First-principles data

Compound	System	Method	Remark	O 1s BE shift (initial state only) vs. mean O BE of the defect-free film [eV]	O 1s BE shift (initial state only, same atom, defective minus pristine) [eV]
non-crystalline InGaZnO4	O atom (bonded to 2 In, 1 Ga and 1 Zn; 3.80 Å from the defect) at interstitial H (charge -1; as H on metal; nearest metals Zn at 1.7 Å, Zn at 1.8 Å, In at 2.2 Å, Zn at 2.5 Å and In at 3.2 Å)	r2SCAN meta-GGA	not checked against measurements; a learned potential made the glass; usually not the lowest form at this charge; without the cell's charged background, about 0.2 eV higher per unit of positive charge; with the core hole its sign may differ	0.30	-0.07